HfMo23Ge8 (I-4m2); r²SCAN; lattice parameter along the a axis: 9.896 angstrom; cell parameter along the c axis: 9.906 angstrom
Mo2Se3Te (P-6m2), chlorine on the tellurium site (Cl_Te), 1 out of 6; HSE06+D3(BJ) (remark: doubtful); total spin magnetic moment of the cell: 1 μB
CoPt2(10-10) surface (P-62m), 18.9 Å thin film; PBEsol; electron work function: 5.38 eV
Ca2GeS4(010) surface (Fddd), 12.1 Å thin film; MACE-MPA-0 (machine-learned potential); E_surf: 0.56 J/m²
TaPtSe3Te (Cm), sheet, 3 layers; rev-vdW-DF2; density of states N(E) averaged over approximately EF ± 0.2 eV: 0.560 states/eV per atom
BaZrPd2Sb2(11-20) surface (P-3m1), 4.6 Å thin film; r²SCAN; E_surf: 0.89 J/m²
Ga5As2Sb3(100) surface (I-4m2), 8.4 Å thin film; PBEsol; computed VBM–CBM gap: 0.47 eV
Zr2PdSb3 (P-4m2), neutral antimony monovacancy (V_Sb) (5-fold site), 24-atom simulation cell; HSE06; density of states N(E) averaged over approximately EF ± 0.4 eV: 0.395 states/eV per atom
RhPd, (0001) film, about 9 Å thick ({0001} on the underlying hexagonal axes); PBEsol; density of states N(E) averaged over approximately EF ± 0.2 eV: 1.666 states/eV per atom
Au3InSb2 (Cmcm); r²SCAN; atomic volume: 23.3 Å³/atom
MoSeTe (Imm2), free-standing 2D crystal, thickness 1 layer; HSE06; E_vac − E_VBM: 5.38 eV
Na2PtTe2(010) surface (Cmc2_1), 11.4 Å thin film; HSE12s; E_vac − E_CBM: 3.75 eV